Simulation summary

ordered Ga0.4Al0.6As [Cm, #8] by r2SCAN+D3(BJ) (remark: doubtful) => average electron effective mass 0.34 m₀
HfTeSe4 [P2/m, #10], ultrathin sheet, 4 layers by LDA => average electron effective mass 0.15 m₀
BiSeI [Pnma] by r2SCAN => average electron effective mass 0.33 m₀
BiCdRbBr5Cl [P1, #1] by r2SCAN (remark: doubtful) => average electron effective mass 1.09 m₀
AlGaSi2O6 [P31m] by TASK => average electron effective mass 1.15 m₀
MgCa3S2O2 [Cmmm, #65] by r2SCAN => average electron effective mass 0.45 m₀
CaZnAsCl [R-3m], sheet, 2 layers by HSEsol => average electron effective mass 0.11 m₀
ZnSnSSe [P3m1, #156], ultrathin sheet, 2 layers by LDA => average electron effective mass 0.48 m₀
ordered Cd0.6Zn0.4S [Cm, #8] by PBEsol => average electron effective mass 0.13 m₀
WTe2 [P-6m2, #187] by TASK => average electron effective mass 0.43 m₀
Ag2LiFrS2 [C2/m, #12] by r2SCAN => average electron effective mass 0.43 m₀
RhCsSe2 [R3m, #160] by SCAN => average electron effective mass 0.41 m₀
ordered In0.6Ga0.4P [I-4m2, #119] by LDA => average electron effective mass 0.05 m₀
Au4In4TeSe7 [Pm] by r2SCAN => average electron effective mass 0.39 m₀
SrBaPBr [R3m, #160] by r2SCAN => average electron effective mass 0.48 m₀
Mo2S2SeTe [Cm, #8], ultrathin sheet, 1 layer by LDA => average electron effective mass 0.55 m₀
AlGaS2Se [Cmc21, #36] by rev-vdW-DF2 => average electron effective mass 0.21 m₀
ZnCdMgSe3 [P3m1, #156] by r2SCAN => average electron effective mass 0.14 m₀
Sn4CdHg3Se8 [R3m] by r2SCAN+D3(BJ) => average electron effective mass 0.46 m₀
CdAuKS2 [P2/c, #13] by HISS => average electron effective mass 0.41 m₀
ZnTe [R-3m], sheet, 3 layers by rSCAN => average electron effective mass 0.11 m₀
Al2ZnSeTe3 [P1, #1] by HSE06 => average electron effective mass 0.22 m₀
PtZnLa2O6 [R-3, #148] by r2SCAN => average electron effective mass 1.20 m₀
Zr5HfS2Se10 [P1, #1] by rev-vdW-DF2 (remark: doubtful: the gap is so narrow that the bands may be inverted) => average electron effective mass 0.45 m₀
As2S2Se [P21/c, #14] by r2SCAN+D3(BJ) => average electron effective mass 0.58 m₀
TeO3 [C2/m, #12], ultrathin sheet, 1 layer by HSE06+D3 => average electron effective mass 0.46 m₀
SrZnOTe [P63mc] by r2SCAN+D4 => average electron effective mass 0.22 m₀
Na3LiC2O6 [P-6m2] by mTASK (remark: doubtful) => average electron effective mass 2.44 m₀
Rb2NaZrOF5 [I4mm] by PBEsol => average electron effective mass 5.38 m₀
ZnCu2SiO4 [C2/m, #12] by PBEsol => average electron effective mass 0.52 m₀
Mg8SiGe3O16 [Pm, #6] by PBEsol => average electron effective mass 0.39 m₀
Al2NP [Cm, #8] by r2SCAN => average electron effective mass 0.41 m₀